AM05 predicts that Ba2LaNbO6 [C2/m] (-1.5% isotropic strain within the (010) plane) has a direction-averaged hole mass m_h (harmonic mean) of 1.522 m₀. DFT (LDA) predicts that Mo4Se5S3 [Cm] (-0.5% uniaxial strain along [010]) has a direction-averaged hole mass m_h (harmonic mean) of 0.909 m₀, a strain energy of 0.281 meV atom⁻¹ and an axial stress under uniaxial loading (tensile positive) of -0.973 GPa. DFT (LDA) predicts that TiSi2N4 [R3m] has a direction-averaged hole mass m_h (harmonic mean) of 1.025 m₀. TASK predicts that HfGe5N8 [I-4] has a direction-averaged hole mass m_h (harmonic mean) of 1.205 m₀.